amorphous ternary oxide containing indium and zinc in a mole ratio of 1 to 2, O atom (neighbours Zn at 1.93 Å (which has 4 O), Zn at 2.00 Å (3 O), In at 2.15 Å (5 O), Zn at 2.45 Å (6 O); 2.92 Å from the defect) at interstitial H (charge -1; as H on metal; nearest metals Zn at 1.6 Å, Zn at 1.8 Å, Zn at 2.5 Å, In at 2.9 Å and Zn at 3.3 Å); LAK on r2SCAN geometries (remark: such values missed their lab check; a learned potential made the glass; usually not the lowest form at this charge); NQCC C_Q for ¹⁷O: 2.54 MHz; η_Q: 0.32
amorphous ternary oxide containing gallium and zinc in a mole ratio of 2 to 1, O atom (bonded to 3 Ga; to 4 Ga without the defect; 2.69 Å from the defect) at interstitial H (charge +1; as a hydroxyl; nearest metals Ga at 2.4 Å, Ga at 2.6 Å, Zn at 2.6 Å, Ga at 2.6 Å and Zn at 3.2 Å); r2SCAN (remark: such values missed their lab check; a learned potential made the glass); NQCC C_Q for ¹⁷O: 4.05 MHz; η_Q: 0.49
amorphous InGaZnO_x (In/Ga/Zn molar ratio 2/1/2), O atom (bonded to 2 In and 1 Ga; 3.77 Å from the defect) at interstitial H (charge +1; as a hydroxyl; nearest metals In at 2.5 Å, In at 2.5 Å, In at 2.7 Å, Zn at 3.0 Å and In at 3.3 Å); r2SCAN (remark: such values missed their lab check; a learned potential made the glass); NQCC C_Q for ¹⁷O: 4.64 MHz; η_Q: 0.51
amorphous InGaZnO_x (In/Ga/Zn molar ratio 1/3/2), O atom (bonded to 1 Ga and 2 Zn; 3.33 Å from the defect) at an O vacancy with one H 2.1 Å away (charge -1; as H on metal; the missing O was bonded to 1 In, 1 Ga and 1 Zn; the metals nearest to the vacant site are Zn at 1.5 Å, Ga at 1.6 Å, In at 2.4 Å, Ga at 3.1 Å and Zn at 3.3 Å); LAK on r2SCAN geometries (remark: such values missed their lab check; a learned potential made the glass; the structure isn't a minimum in HSE06; metals trap two of the electrons, and in HSE06 such forms are almost never as stable as charge +1); NQCC C_Q for ¹⁷O: 5.13 MHz
amorphous Ga-Zn oxide (Ga:Zn = 1:5), O atom (bonded to 1 Ga and 3 Zn; 3.40 Å from the defect) at an O vacancy (charge 0; the missing O was bonded to 4 Zn; nearest metals Zn at 1.6 Å, Zn at 1.7 Å, Zn at 1.9 Å, Zn at 2.4 Å and Zn at 3.1 Å); r2SCAN (remark: such values missed their lab check; a learned potential made the glass); NQCC C_Q for ¹⁷O: 4.99 MHz; η_Q: 0.43
amorphous InGaZnO_x (In/Ga/Zn molar ratio 1/2/1), O atom (bonded to 1 In and 2 Ga at 1.81 to 2.35 Å), defect-free quenched configuration #5; r2SCAN with semicore states (remark: such values missed their lab check; a learned potential made the glass; the sign means little, as η is near 1); NQCC C_Q for ¹⁷O: -5.00 MHz
amorphous InGaZnO_x (In/Ga/Zn molar ratio 2/1/3), O atom (bonded to 1 In, 1 Ga and 2 Zn; 3.34 Å from the defect) at an O vacancy (charge +2; the missing O was bonded to 1 Ga and 3 Zn; nearest metals Zn at 2.2 Å, Ga at 2.2 Å, Zn at 2.2 Å, Zn at 2.6 Å and Ga at 3.2 Å); HSE06 on r2SCAN geometries (remark: such values missed their lab check; a learned potential made the glass; includes a lasting rearrangement of the glass); NQCC C_Q for ¹⁷O: -1.92 MHz
amorphous InGaZnO_x (In/Ga/Zn molar ratio 1/4/1), O atom (bonded to 1 In and 2 Ga at 1.82 to 2.10 Å), defect-free quenched configuration #7; r2SCAN with semicore states (remark: such values missed their lab check; a learned potential made the glass); NQCC C_Q for ¹⁷O: 4.75 MHz